Computed values

We ran PBEsol (partly with r2SCAN force constants) + T-matrix on the Mg interstitial (Mg$_{\mathrm{i}}$) in 4H-silicon carbide (4H phase, in the +2 charge state) (remark: not checked against measurements; the defect's scattering is probably a little low; a charged defect's resonance can depend on the cell's size; from a small supercell, whose images affect the defect strongly) and found that its lowest resonance frequency in phonon scattering from the phase shifts, including broad resonances is 8.1 THz.
We ran PBEsol on HSE06 geometries on a defect pair of a Ga monovacancy and a S atom occupying a P lattice site (V$_{\mathrm{Ga}}$–S$_{\mathrm{P}}$) in zinc-blende gallium(III) phosphide (charge 0, spin 1, about C3v symmetry, nucleus: P with 4 Ga at 2.36 to 2.38 Å, 3.93 Å from the atom with the most spin, mean of 6 alike) (remark: the isotropic part lacks core polarization; in a test radical the isotropic part was over 25% off the all-electron value) and found that its ³¹P Fermi contact hyperfine constant is 13.2 MHz and its ³¹P anisotropic hyperfine coupling constant b (A∥ = a + 2b) is 8.36 MHz.
We ran harmonic transition-state theory on RPBE//rev-vdW-DF2 on the reaction AlH(CH3)2* → Al(CH3)2* + H* on Al-terminated γ-TiAl(110) precovered with 4.4 N(CH3)2 per nm² (A = 1.37 nm²) (remark: the layer rearranges into a higher form than its reference, and a lower one may exist) and found that its log10 of the reverse rate constant in s⁻¹ at 300 °C, per site at unit coverages is 4.3 and its decadic logarithm of the reactive sticking coefficient at 300 °C in the absence of blocking by the layer is -13.0.
We ran r2SCAN+rVV10 on the band of the C-H stretch of CH3 bonded to N (the 2nd highest in wavenumber of 3 such; one mode per cell) at the reacting site after the step Ti(NMe2)4 → Ti(NMe2)3* + NMe2* on ruthenium(0001) carrying a quarter monolayer of oxygen in hcp hollows, (2×2) (simulation cell of 1.0 nm²) (remark: the product may have lower forms) and found that its average bond length for the stretching mode is 1.116 Å and its longitudinal Cartesian force constant between the bonded atoms is 23.7 eV/Å².
We ran ωB97X-D3(BJ) on the transition state of the gas-phase reaction Mo((CH3)3CN)2(N(CH3)2)2 + SiH3OH → Mo((CH3)3CN)2(N(CH3)2)(OSiH3) + HN(CH3)2 (singlet path; second reactant: a molecular model of a lone silanol, in its smallest model; surface modeled: silica) and found that its d(Mo–N) of the breaking bond is 2.11 Å, its Mayer bond order of the scissile molybdenum–nitrogen bond is 0.70, its d(H–O) of the breaking bond is 1.16 Å, its Mayer bond order of the scissile hydrogen–oxygen bond is 0.56, its Mo-O distance (forming bond) is 2.55 Å and its Mayer bond order of the incipient Mo···O bond is 0.36.
We ran PBEsol on r2SCAN geometries on one impact of a neutral 25 eV Ar atom on bare α-SiO$_2$ (quartz) (0001), siloxane-closed (incident along the normal, aimed at a point 0.1 Å from the highest Si atom, on a line that passes 1.57 Å from O at the top and 1.51 Å from O 0.1 Å below the top, slab at 0 K, at the moment of the greatest force on the projectile) (remark: not checked against measurements; one trajectory, not a mean) and found that its potential energy V (zero for the slab at rest with the projectile far away) is 15.17 eV.
We ran r2SCAN on an O atom (bonded to 1 In and 3 Zn at 1.90 to 2.08 Å) in amorphous indium zinc oxide with an atomic In:Zn ratio of 1:5 (quenched sample no. 6, free of defects) (remark: such values missed their lab check; a learned potential made the glass) and found that its C_Q(¹⁷O) is -2.64 MHz and its asymmetry parameter of the nuclear quadrupole interaction is 0.61.
When an O atom (bonded to 3 Ga at 1.83 to 1.89 Å) in amorphous gallium zinc oxide with an atomic Ga:Zn ratio of 2:1 (quenched sample no. 6, free of defects) is calculated with r2SCAN (remark: such values missed their lab check; a learned potential made the glass), the C_Q(¹⁷O) is 4.73 MHz and the asymmetry parameter of the nuclear quadrupole interaction is 0.21.